Simulation summary

Crystal	Case	Functional	Remark	Calculated centre of gravity of the lowest minority-spin impurity band in the gap above the valence-band edge [eV]	Calculated low-energy edge of the first minority-channel impurity band in the forbidden gap, referenced to the valence band edge [eV]	Calculated upper edge of the lowest impurity band for minority spin in the forbidden gap relative to the valence-band top [eV]	Filling fraction of the lowest-lying minority-spin impurity band within the gap [%]	Localization on Cd of the lowest minority-spin impurity band in the gap [%]	Projected weight on the cadmium dopant's neighbours of the lowest minority-spin impurity band in the band gap [%]
4H-SiC (P63mc) with Cd on 2.78% of the C sites (1.3×10²¹ cm⁻³)	periodic array of neutral dopants, site beside 4 Si (hexagonal), at the undoped r2SCAN lattice, site symmetry 3m, no spin-orbit coupling	HSE06 on r²SCAN geometries	not checked against measurements; another form is close in energy, and other methods may prefer it	1.85	1.68	1.87	100	28	29